First-principles data

a 5-layer stack of WSe2 in AbA CaC AbA BcB CbC stacking, sites lettered from the bottom, anions in capitals by r2SCAN+rVV10 (remark: not checked against measurements) → conduction-band minimum (CBM) located 0.53 of the way from Γ to K, measured from the upper-surface vacuum level -3.868 eV, layer-resolved CBM weight (layer 1, numbered bottom to top) 12 %, layer-resolved CBM weight (layer 2, numbered bottom to top) 38 %, layer-resolved CBM weight (layer 3, numbered bottom to top) 30 %, layer-resolved CBM weight (layer 4, numbered bottom to top) 15 %, layer-resolved CBM weight (layer 5, numbered bottom to top) 5 %